r2SCAN meta-GGA run on NbGe, (001) film, about 10 Å thick, with Mn for the outermost Nb finished: calculated energy band gap = 0.0 eV
MACE-MPA-0+D3(BJ) (machine-learned potential) run on InSb5Se4Te5 (Cm) finished: formation energy per atom = -0.2 eV per atom
GGA-PBEsol run on CsRbTlSb(010) slab (Imm2), 9.3 Å film finished: E_vac − E_CBM = 2.2 eV
DFT-LDA run on Fe2Al(110) slab (I4/mmm), 10.1 Å film finished: magnetic moment = 1.4 μB per atom
GGA-PBEsol run on ordered WSi1.5Ge0.5(010) slab (Amm2), 4.6 Å film finished: calculated energy band gap = 0.0 eV
mBEEF run on Sr2GaSbP (P21/m) finished: DOS near EF (about ±0.2 eV) = 0.384 states/eV per atom
HISS run on PbSnSe2 (R3m), freestanding sheet, 3 layers finished: calculated energy band gap = 0.0 eV
PET-OMat-S (machine-learned potential) run on HfZr2Cr2N5 (C2/m) (remark: without LO-TO splitting) finished: ω_max(Γ) = 599 cm⁻¹
HSE06 hybrid DFT run on ScIn2Ga3N6 (Cm), In_Ga^0 defect (site 1 of 3), 36-atom cell finished: calculated maximum gap around the Fermi energy = 2.152 eV, calculated highest occupied to lowest unoccupied eigenvalue gap = 2.152 eV
PET-MAD-S 1.6 (machine-learned potential) run on ZrNbCGe (P-3m1), Nb_Ge^0 defect, 32-atom cell, from the pure elements finished: defect formation enthalpy ΔHf = 2.7 eV
GGA-PBEsol run on Pb3Sn2SeTe4 (Cm), neutral Pb vacancy (site 2 of 3), 30-atom cell, from the pure elements finished: defect formation enthalpy ΔHf = 1.5 eV
r2SCAN meta-GGA run on Mg3TlInGa3 (C2) finished: DOS near EF (about ±0.4 eV) = 0.348 states/eV per atom
HSE06 hybrid DFT run on Cs2Cu2Cd2SeS3 (Cm) finished: V/N = 29 A^3/atom
MS0 run on zircon-type LuVO4 (I41/amd), Yb_Lu defect, 1 in 6 (remark: doubtful: it includes the strain energy of another functional's geometry) finished: ΔE_sub = -0.5 eV
BLYP run on TaPtGe (Pnma) finished: DOS near EF (about ±0.4 eV) = 0.524 states/eV per atom
r2SCAN meta-GGA run on Ta2Pd3 (I4/mmm), vanadium-for-tantalum substitution, 1 in 10 finished: DOS near EF (about ±0.4 eV) = 0.686 states/eV per atom
HSE06 hybrid DFT run on KTlHgSnTe4 (I222) finished: formation energy per atom = -0.5 eV per atom
MS1 run on SrSnSeTe (Pmm2), Sn_Te^0 defect, 32-atom cell (remark: doubtful: the moment doesn't fit the electron count, so bands are partly filled on this k-mesh) finished: net spin magnetic moment per cell = 0.999 μB, maximum spin magnetic moment on a single atom = 0.353 μB
rMS-RPBEl run on pyrite-type GeN2 (Pa-3), Br substituting for Ge, 1 in 8 finished: ΔE_sub = 8.3 eV
optB88-vdW run on Hf3CoGe2 (Pnma), (100) surface, 5.3 Å film finished: DOS near EF (about ±0.2 eV) = 1.010 states/eV per atom
r2SCAN meta-GGA run on ScNi5Al4(110) slab (P4/mmm), 4.1 Å film finished: calculated energy band gap = 0.0 eV
r2SCAN+rVV10 run on ZrNiInSe3 (Cmcm) finished: DOS near EF (about ±0.4 eV) = 0.543 states/eV per atom
r2SCAN+D3(BJ) run on ScTeI (Pmmn), freestanding sheet, 1 layer (remark: doubtful) finished: conduction-band effective mass = 2.17 mₑ
GGA-PBEsol run on CoPtNiCuAl4 (I4mm) finished: formation energy per atom = -0.6 eV per atom
r2SCAN meta-GGA run on Sc3InCr2O12 (Amm2) finished: formation energy per atom = -2.6 eV per atom
DFT-LDA run on Ga4AlP3Sb2(010) slab (Cm), 4.0 Å film finished: calculated lowest direct bandgap = 1.642 eV
GGA-PBEsol run on Ni2Al (Pnma) finished: formation energy per atom = -0.5 eV per atom
HSE06 hybrid DFT run on MnNi2(001) slab (I41/amd), 21.5 Å film finished: work function = 4.4 eV
HSE06 hybrid DFT run on Cd2Zn2SSe3 (Amm2), P_Se defect (site 2 of 2), 1 in 12 finished: calculated maximum gap around the Fermi energy = 1.630 eV, calculated highest occupied to lowest unoccupied eigenvalue gap = 0.000 eV
HSE06+D3 run on ScSbSe2S (Pm) finished: calculated energy band gap = 1.2 eV
N12-SX run on InAl3P2Sb2(11-20) slab (R3m), 10.5 Å film finished: calculated energy band gap = 1.2 eV
r2SCAN meta-GGA run on B6PAs3Sb2 (P3m1), Va_P^0 defect, 48-atom cell (remark: doubtful: the cell, or its vacuum, may be too small for this result) finished: calculated maximum gap around the Fermi energy = 0.384 eV, calculated highest occupied to lowest unoccupied eigenvalue gap = 0.384 eV